First-principles data

[ωB97M-V/SMD//B3LYP-D4] the aqueous cleavage of the Si-N bond of SiH(OH)2-NHSiH3 (a cluster model of silicon nitride) by water (helped by H3PO4), 3 further explicit waters, etchant at 1 mol/L, associative path (remark: this method missed its lab check; the change with temperature is unreliable; ωB97M-V's Si-N barriers are far below those from measured etch rates): ΔG‡(80 °C, largest rise from reactants or any earlier minimum) = 58.0 kJ mol⁻¹, log10 of the per-bond transition state theory rate in s⁻¹ at 80 °C in 1 M etchant = 4.3, ΔG‡(160 °C, largest rise from reactants or any earlier minimum) = 75.4 kJ mol⁻¹, log10 of the per-bond transition state theory rate in s⁻¹ at 160 °C in 1 M etchant = 3.9
[ωB97M-V/SMD//B3LYP-D4] scission by aqueous OH⁻ of the Nb–N bond in a NbO(OH)2-NHNbO(OH)2 cluster modeling the oxidized surface of niobium nitride, microsolvated by 3 additional H2O, c(etchant) = 1 mol/L, bond hydrolysis (remark: this method missed its lab check; the change with temperature is unreliable; the metal has fewer neighbors than in many solids, so may react far more easily than its film; the metal may hold too few waters; ωB97M-V's barriers on metals are below measured ones; forms with a further bridge, which can be much lower, were left out): ΔG‡(80 °C, largest rise from reactants or any earlier minimum) = 54.0 kJ mol⁻¹, log10 of the per-bond transition state theory rate in s⁻¹ at 80 °C in 1 M etchant = 4.9
[ωB97M-V/SMD//B3LYP-D4] Si–O bond scission in Si(CH3)(OH)2–OSiH3 (low-k SiCOH cluster model) by HF together with H3O⁺ in water, 3 more waters included explicitly, 1 mol dm⁻³ etchant with its components already associated, proceeds associatively (remark: this method missed its lab check; the change with temperature is unreliable): ΔG‡(80 °C, largest rise from reactants or any earlier minimum) = 73.8 kJ mol⁻¹, log10 of the pseudo-first-order Eyring rate constant per bond in s⁻¹ at 80 °C and 1 mol/L preassociated etchant = 2.0
[ωB97M-V/SMD//B3LYP-D4] B–O hydrolysis by H2O(l) in borosilicate glass modeled as the B(OH)2–OSi(OH)3 cluster, neat H₂O, associative path, 3 added explicit H₂O (remark: this method missed its lab check; the change with temperature is unreliable): ΔG‡(80 °C, largest rise from reactants or any earlier minimum) = 65.9 kJ mol⁻¹, log10 k (Eyring, per bond, k in s⁻¹, 80 °C, pure water) = 3.1, ΔG‡(160 °C, largest rise from reactants or any earlier minimum) = 81.1 kJ mol⁻¹, log10 k (Eyring, per bond, k in s⁻¹, 160 °C, pure water) = 3.2
[ωB97M-V/SMD//B3LYP-D4] the aqueous cleavage of the Si-N bond of Si(OH)3-NH2 (a cluster model of silicon nitride) by water, 3 further explicit waters, in pure water, associative path (remark: this method missed its lab check; the change with temperature is unreliable; ωB97M-V's Si-N barriers are far below those from measured etch rates): ΔG‡(80 °C, largest rise from reactants or any earlier minimum) = 63.5 kJ mol⁻¹, log10 k (Eyring, per bond, k in s⁻¹, 80 °C, pure water) = 3.5, ΔG‡(160 °C, largest rise from reactants or any earlier minimum) = 77.8 kJ mol⁻¹, log10 k (Eyring, per bond, k in s⁻¹, 160 °C, pure water) = 3.6
[ωB97M-V/SMD//B3LYP-D4] aqueous Ti-O scission with H2O2 as the etching species (no O-O cleavage, Ti(OH)2F-OTi(OH)3 cluster for TiO2), 3 additional explicit water molecules, 1 M etchant, pathway in which the metal first binds the incoming group (remark: this method missed its lab check; the change with temperature is unreliable; the metal has fewer neighbors than in many solids, so may react far more easily than its film; the metal may hold too few waters; ωB97M-V's barriers on metals are below measured ones; forms with a further bridge, which can be much lower, were left out): ΔG‡(80 °C, largest rise from reactants or any earlier minimum) = 42.8 kJ mol⁻¹, log10 of the per-bond transition state theory rate in s⁻¹ at 80 °C in 1 M etchant = 6.5
[ωB97M-V/SMD//B3LYP-D4] the aqueous cleavage of the Ge-Ge bond of Ge(GeH3)3-GeH3 (a cluster model of germanium) by OH⁻, 3 further explicit waters, etchant at 1 mol/L, direct path with no adduct (remark: this method missed its lab check; the change with temperature is unreliable; ωB97M-V's barriers for Ge and SiGe are far above those from measured etch rates): ΔG‡(80 °C, largest rise from reactants or any earlier minimum) = 131.7 kJ mol⁻¹, log10 of the per-bond transition state theory rate in s⁻¹ at 80 °C in 1 M etchant = -6.6
[ωB97M-V/SMD//B3LYP-D4] aqueous-phase scission of the germanium–silicon bond in Ge(SiH3)(OH)2-SiH3 (a molecular model for SiGe) by HF, associative pathway, 3 additional explicit waters, etchant concentration 1 mol/L (remark: this method missed its lab check; the change with temperature is unreliable; ωB97M-V's barriers for Ge and SiGe are far above those from measured etch rates): ΔG‡(80 °C, largest rise from reactants or any earlier minimum) = 158.7 kJ mol⁻¹, log10 of the per-bond transition state theory rate in s⁻¹ at 80 °C in 1 M etchant = -10.6
[ωB97M-V/SMD//B3LYP-D4] neutral aqueous hydrolysis of the Si-O bond in the HSQ model cluster SiH2(OH)-OSiH3, neat H₂O, associative path, 3 added explicit H₂O (remark: this method missed its lab check; the change with temperature is unreliable): ΔG‡(80 °C, largest rise from reactants or any earlier minimum) = 96.6 kJ mol⁻¹, log10 k (Eyring, per bond, k in s⁻¹, 80 °C, pure water) = -1.4, ΔG‡(160 °C, largest rise from reactants or any earlier minimum) = 111.5 kJ mol⁻¹, log10 k (Eyring, per bond, k in s⁻¹, 160 °C, pure water) = -0.5
[ωB97M-V/SMD//B3LYP-D4] the aqueous cleavage of the Si-O bond of SiF2-O in the ring SiF2O(SiH2O)4 (a cluster model of SiO2) by HF, 3 further explicit waters, etchant at 1 mol/L, associative path (remark: this method missed its lab check; the change with temperature is unreliable): ΔG‡(80 °C, largest rise from reactants or any earlier minimum) = 52.4 kJ mol⁻¹, log10 of the per-bond transition state theory rate in s⁻¹ at 80 °C in 1 M etchant = 5.1
[ωB97M-V/SMD//B3LYP-D4] Sc–O bond cleavage in Sc(OH)F(H2O)-OSc(OH)2(H2O) (a cluster model of Sc2O3) by OH⁻ in aqueous solution, microsolvated by 3 additional H2O, c(etchant) = 1 mol/L, bond hydrolysis (remark: this method missed its lab check; the change with temperature is unreliable; the metal has fewer neighbors than in many solids, so may react far more easily than its film; the metal may hold too few waters; ωB97M-V's barriers on metals are below measured ones; forms with a further bridge, which can be much lower, were left out): ΔG‡(80 °C, largest rise from reactants or any earlier minimum) = 48.1 kJ mol⁻¹, log10 of the per-bond transition state theory rate in s⁻¹ at 80 °C in 1 M etchant = 5.8
[ωB97M-V/SMD//B3LYP-D4] hydrolytic cleavage of the silicon–oxygen bond of the SiO2 model compound Si(OH)2F-OSiH3 by H3O⁺ in aqueous acid, associative pathway, 3 additional explicit waters, etchant concentration 1 mol/L (remark: this method missed its lab check; the change with temperature is unreliable; probably too high, as the hydronium must stay beside the bond): ΔG‡(80 °C, largest rise from reactants or any earlier minimum) = 98.5 kJ mol⁻¹, log10 of the per-bond transition state theory rate in s⁻¹ at 80 °C in 1 M etchant = -1.7, ΔG‡(160 °C, largest rise from reactants or any earlier minimum) = 116.9 kJ mol⁻¹, log10 of the per-bond transition state theory rate in s⁻¹ at 160 °C in 1 M etchant = -1.1